formula	case	method	remark	change in the vacuum level from the unmodified surface, with potentials aligned deep in the slab [eV]
Ge(111) terminated with 1 ML H (one per top Ge atom) and loaded with 1.6 HCl/nm²	1.25 nm² supercell	RPBE//r2SCAN+rVV10	a rebuilt layer, which a real surface needn't reach; r2SCAN+rVV10 missed its lab check on level shifts	0.71
α-quartz SiO2(10-10) with 7.6 vicinal silanols per nm², after adsorbing 1.5 HCl per nm²	1.31 nm² supercell	RPBE//r2SCAN+rVV10	-	0.07
tetragonal SrTiO3(001) with a TiO2 top layer, initially bare, after 5.0 HCl per nm² are adsorbed	1.21 nm² supercell	r2SCAN+rVV10	a rebuilt layer, which a real surface needn't reach	1.29
reconstructed amorphous Si3N4 containing F and NH, after uptake of 1.7 HF per nm²	1.16 nm² supercell	HSE06//r2SCAN+rVV10	a rebuilt layer, which a real surface needn't reach; one patch of a glass that a learned potential made	-0.37
restructured fluorinated hexagonal La2O3(0001) bearing F, with 1.7 O per nm² each replaced by 2 F	1.20 nm² supercell	rev-vdW-DF2//r2SCAN+rVV10	-	0.31
initially bare rutile SnO2(110), after adsorbing 3.1 HBr per nm²	1.29 nm² cell	rev-vdW-DF2//r2SCAN+rVV10	sensitive to the slab's thickness	-0.14
Cl-covered AlN(10-10) at a coverage of 2.2 Cl atoms/nm², starting from the clean surface	0.93 nm² supercell	rev-vdW-DF2//r2SCAN+rVV10	-	1.08
diamond(100)-(2×1), with one H on each dimer atom, after replacing 4.0 H per nm² by F	1.01 nm² supercell	r2SCAN+rVV10	this method missed its lab check on level shifts	1.21
initially bare (110) surface of rutile GeO2 after exchanging 1.9 oxygen atoms per square nanometer for 2 bromine atoms apiece	1.07 nm² supercell	r2SCAN+rVV10	sensitive to the slab's thickness	-0.17
hydroxylated α-Al2O3(1-102), with 4.1 terminal OH and 4.1 bridging OH per nm², after adsorbing 4.9 HCl per nm²	1.22 nm² cell	rev-vdW-DF2//r2SCAN+rVV10	the starting surface has a lower form	1.35
fluorinated anatase TiO2(001) with 4.7 terminal F per nm², after adsorption of 4.7 HF per nm²	1.28 nm² supercell	r2SCAN+rVV10	a rebuilt layer, which a real surface needn't reach	-0.67